With PBE0-D3(BJ)//ωB97X-D3(BJ), we obtain for the precursor complex in the gas-phase ligand metathesis of MoO$_2$Br$_2$ with Al(C$_2$H$_5$)$_3$ giving MoO$_2$(C$_2$H$_5$)Br and Al(C$_2$H$_5$)$_2$Br (singlet state) (remark: not checked against measurements) an enthalpy relative to the separated reactants at 298 K of -57.1 kJ/mol.
Calculations on an intermediate species in the vapor-phase reaction between RhCl(CO)$_2$ and SiH$_2$Cl$_2$ that yields Rh(SiHCl$_2$)(CO)$_2$ and HCl (singlet, with only the breaking Rh–Cl and forming Rh–Si bonds present among the reacting bonds) with ωB97M-V//ωB97X-D3(BJ) (remark: not checked against measurements) yield an enthalpy relative to the separated reactants at 298 K of -96.1 kJ/mol.
Calculations on an intermediate in the insertion ZrCl$_4$(g) + SiF$_2$(g) → Zr(SiClF$_2$)Cl$_3$(g) (singlet state, old and new bonds both present) with PW6B95-D3(BJ)//ωB97X-D3(BJ) (remark: not checked against measurements) yield an enthalpy relative to the separated reactants at 298 K of -49.5 kJ/mol.
Calculations on a reaction intermediate on the gas-phase addition pathway from MoO$_2$F$_2$ and HCHO to Mo(HCOO)(OH)F$_2$ (singlet, whose only reacting bonds are the old H-C and the new C-O) with PBE0-D3(BJ)//ωB97X-D3(BJ) (remark: not checked against measurements) yield an enthalpy relative to the separated reactants at 298 K of -27.0 kJ/mol.
With ωB97M-V//ωB97X-D3(BJ), we obtain for the product complex of the gas-phase protolysis CoCp(CO)2 + HI → CoI(CO)2 + CpH (singlet state) (remark: not checked against measurements) an enthalpy relative to the separated reactants at 298 K of -22.8 kJ/mol.
With PBE0-D3(BJ)//ωB97X-D3(BJ), we obtain for the reactant complex of the gas-phase reaction Al(CH3CH(CH3)O)(CH3)2 + HOSiH2OSiH2OH → Al(OSiH2OSiH2OH)(CH3)2 + CH3CH(CH3)OH (singlet; second reactant: a molecular model of a pair of neighbouring silanols; surface modeled: silica) (remark: not checked against measurements) an enthalpy relative to the separated reactants at 298 K of -114.4 kJ/mol.
Calculations on the reactant complex of the gas-phase reaction Hf(CH3O)(MeCp)2(CH3) + cyclo[OSiH2OSiH2] → Hf(OSiH2OSiH2OCH3)(MeCp)2(CH3) (singlet; second reactant: a molecular model of a siloxane ring of two Si; surface modeled: silica) with r²SCAN-D4//ωB97X-D3(BJ) (remark: not checked against measurements) yield an enthalpy relative to the separated reactants at 298 K of -33.9 kJ/mol.
Calculations on the prereaction complex for the ligand exchange Zn(CH$_3$)$_2$(g) + SiH$_3$N(CH$_3$)$_2$(g) → Zn(N(CH$_3$)$_2$)(CH$_3$)(g) + SiH$_3$CH$_3$(g) (singlet state) with PBE0-D3(BJ)//ωB97X-D3(BJ) (remark: not checked against measurements) yield an enthalpy relative to the separated reactants at 298 K of -25.6 kJ/mol.
Calculations on the pre-reaction complex of the gas-phase protolysis NbBr$_5$ + HCOOH → Nb(HCOO)Br$_4$ + HBr (singlet state) with r²SCAN-D4//ωB97X-D3(BJ) (remark: not checked against measurements) yield an enthalpy relative to the separated reactants at 298 K of -71.8 kJ/mol.
Calculations on the pre-reaction complex of the gas-phase protolysis NbF$_5$ + HCOOH → Nb(HCOO)F$_4$ + HF (singlet state) with PBE0-D3(BJ)//ωB97X-D3(BJ) (remark: not checked against measurements) yield an enthalpy relative to the separated reactants at 298 K of -90.9 kJ/mol.
With PBE0-D3(BJ)//ωB97X-D3(BJ), we obtain for an intermediate of the gas-phase oxidative addition Rh(acac)(CO) + CH4 → RhH(acac)(CH3)(CO) (singlet, with both the old and the new bonds; acac: acetylacetonate) (remark: not checked against measurements) an enthalpy relative to the separated reactants at 298 K of -58.9 kJ/mol.
With PW6B95-D3(BJ)//ωB97X-D3(BJ), we obtain for the reactant complex of the gas-phase ligand exchange Co(tmeda)Cl2 + AlH3 → CoH(tmeda)Cl + AlH2Cl (quartet; tmeda: tetramethylethylenediamine) (remark: not checked against measurements) an enthalpy relative to the separated reactants at 298 K of -99.3 kJ/mol.
With PBE0-D3(BJ)//ωB97X-D3(BJ), we obtain for the pre-reaction complex of the gas-phase silylation ScBr$_3$ + Si$_2$H$_6$ → Sc(SiH$_3$)Br$_2$ + SiH$_3$Br (singlet state) (remark: not checked against measurements) an enthalpy relative to the separated reactants at 298 K of -52.4 kJ/mol.
With r²SCAN-D4//ωB97X-D3(BJ), we obtain for the reactant complex of the gas-phase reaction CH3C(O)OH + Si(NH2)(OSiH3)3 → NH3 + Si(OSiH3)3(OC(O)(CH3)) (singlet; second reactant: a molecular model of an amino group on oxide; surface modeled: silicon oxynitride) (remark: not checked against measurements) an enthalpy relative to the separated reactants at 298 K of -48.3 kJ/mol.
With r²SCAN-D4//ωB97X-D3(BJ), we obtain for the reactant complex of the gas-phase reaction HfCp2Cl2 + HOSiH2OSiH2OH → Hf(OSiH2OSiH2OH)CpCl2 + CpH (singlet; second reactant: a molecular model of a pair of neighbouring silanols; surface modeled: silica) (remark: not checked against measurements) an enthalpy relative to the separated reactants at 298 K of -44.5 kJ/mol.
With PBE0-D3(BJ)//ωB97X-D3(BJ), we obtain for the post-reaction complex of the abstraction MoOF$_4$ + SiCl$_3$ → MoOF$_3$ + SiCl$_3$F in the gas phase (S = 1/2) (remark: not checked against measurements) an enthalpy relative to the separated reactants at 298 K of -234.2 kJ/mol.
With PBE0-D3(BJ)//ωB97X-D3(BJ), we obtain for the reactant complex of the gas-phase reaction Ru(C2H5)Cp(CO) + Si(OOH)(OSiH3)3 → RuH(OOSi(OSiH3)3)(C2H5)Cp(CO) (singlet; second reactant: a molecular model of a hydroperoxide; surface modeled: silica) (remark: not checked against measurements) an enthalpy relative to the separated reactants at 298 K of -46.7 kJ/mol.
Calculations on the product complex of the gas-phase ligand exchange SiHCl3 + Al(CH3)3 → SiHCl2CH3 + Al(CH3)2Cl (singlet) with ωB97M-V//ωB97X-D3(BJ) (remark: not checked against measurements) yield an enthalpy relative to the separated reactants at 298 K of -130.7 kJ/mol.
Calculations on the product complex of the gas-phase protolysis Ru(EtCp)(dmpd) + CH3OH → Ru(CH3O)(dmpd) + EtCpH (singlet; EtCpH: 1-ethylcyclopentadiene, dmpd: 2,4-dimethylpentadienyl) with ωB97M-V//ωB97X-D3(BJ) (remark: not checked against measurements) yield an enthalpy relative to the separated reactants at 298 K of 131.4 kJ/mol.
Calculations on the reactant-side complex on the gas-phase pathway from Al(CH$_3$)$_3$ + SiH$_3$NHSiH$_3$ to Al(N(SiH$_3$)$_2$)(CH$_3$)$_2$ + CH$_4$ (singlet; second reactant: a molecular model of an imide bridge; surface modeled: silicon nitride) with PBE0-D3(BJ)//ωB97X-D3(BJ) (remark: not checked against measurements) yield an enthalpy relative to the separated reactants at 298 K of -71.5 kJ/mol.
Calculations on the pre-reaction complex of the gas-phase protolysis Zn(C$_2$H$_5$)$_2$ + CH$_3$OH → Zn(C$_2$H$_5$)(CH$_3$O) + C$_2$H$_6$ (singlet state) with PW6B95-D3(BJ)//ωB97X-D3(BJ) (remark: not checked against measurements) yield an enthalpy relative to the separated reactants at 298 K of -26.8 kJ/mol.
Calculations on an intermediate of the gas-phase reaction HN(CH3)2 + SiCl(OSiH3)3 → HCl + Si(OSiH3)3(N(CH3)2) (singlet, whose only reacting bonds are the old H-N and the new Si-N; second reactant: a molecular model of a chloride; surface modeled: silica) with PBE0-D3(BJ)//ωB97X-D3(BJ) (remark: not checked against measurements) yield an enthalpy relative to the separated reactants at 298 K of -21.4 kJ/mol.
Calculations on the product complex of the gas-phase ligand exchange Rh(CH2CHCH2)3 + SiH2Cl2 → RhH(CH2CHCH2)2 + SiHCl2CH2CHCH2 (singlet) with PBE0-D3(BJ)//ωB97X-D3(BJ) (remark: not checked against measurements) yield an enthalpy relative to the separated reactants at 298 K of -71.7 kJ/mol.
Calculations on a ligand-transfer intermediate in the gas-phase reaction TiF$_4$ + Al(CH$_3$)$_3$ → Ti(CH$_3$)F$_3$ + Al(CH$_3$)$_2$F (singlet state, old and new bonds both present) with ωB97M-V//ωB97X-D3(BJ) (remark: not checked against measurements) yield an enthalpy relative to the separated reactants at 298 K of -61.6 kJ/mol.
With PBE0-D3(BJ)//ωB97X-D3(BJ), we obtain for the reactant-side complex on the gas-phase pathway from Al(CH$_3$)$_3$ + B(OH)(OSiH$_3$)$_2$ to Al(OB(OSiH$_3$)$_2$)(CH$_3$)$_2$ + CH$_4$ (singlet; second reactant: a molecular model of boron's hydroxyl; surface modeled: silica) (remark: not checked against measurements) an enthalpy relative to the separated reactants at 298 K of -64.1 kJ/mol.
Calculations on the pre-reactive complex in the gas-phase reaction of HN(CH$_3$)$_2$ with Si(OCH$_3$)(OSiH$_3$)$_3$ to give Si(OH)(OSiH$_3$)$_3$ and N(CH$_3$)$_3$ (singlet; second reactant: a molecular model of a methoxy group; surface modeled: silica) with PBE0-D3(BJ)//ωB97X-D3(BJ) (remark: not checked against measurements) yield an enthalpy relative to the separated reactants at 298 K of -27.3 kJ/mol.
Calculations on an intermediate of the gas-phase oxidative addition Ru(chd)(CO)2 + H2 → RuH2(chd)(CO)2 (singlet, with both the old and the new bonds; chd: 1,3-cyclohexadiene) with r²SCAN-D4//ωB97X-D3(BJ) (remark: not checked against measurements) yield an enthalpy relative to the separated reactants at 298 K of -67.8 kJ/mol.
Calculations on the reactant complex of the gas-phase oxidative addition Rh(C2H4)Cp + SiH2Cl2 → RhH(SiHCl2)(C2H4)Cp (singlet state) with PW6B95-D3(BJ)//ωB97X-D3(BJ) (remark: not checked against measurements) yield an enthalpy relative to the separated reactants at 298 K of -67.4 kJ/mol.
With PW6B95-D3(BJ)//ωB97X-D3(BJ), we obtain for the reactant complex of the gas-phase ligand exchange RhF6 + SiH2Cl2 → RhClF5 + SiH2ClF (quartet) (remark: not checked against measurements) an enthalpy relative to the separated reactants at 298 K of -98.9 kJ/mol.
With ωB97M-V//ωB97X-D3(BJ), we obtain for an intermediate of the gas-phase ligand exchange Hf(N(CH3)2)4 + AlH3 → HfH(N(CH3)2)3 + AlH2(N(CH3)2) (singlet state, old and new bonds both present) (remark: not checked against measurements) an enthalpy relative to the separated reactants at 298 K of -164.2 kJ/mol.
With PW6B95-D3(BJ)//ωB97X-D3(BJ), we obtain for the reactant complex of the gas-phase abstraction Ni(tmeda)Cl2 + H → Ni(CH3N(CH3)CH2CHN(CH3)CH3)Cl2 + H2 (doublet; tmeda: tetramethylethylenediamine) (remark: not checked against measurements) an enthalpy relative to the separated reactants at 298 K of -103.4 kJ/mol.
Calculations on the reactant complex of the gas-phase reaction Ru(C2H5)Cp(CO)2 + Si(OH)(OSiH3)3 → RuCp(OH)(CO)2 + Si(OSiH3)3(CH2CH3) (singlet; second reactant: a molecular model of a lone silanol; surface modeled: silica) with PW6B95-D3(BJ)//ωB97X-D3(BJ) (remark: not checked against measurements) yield an enthalpy relative to the separated reactants at 298 K of -32.3 kJ/mol.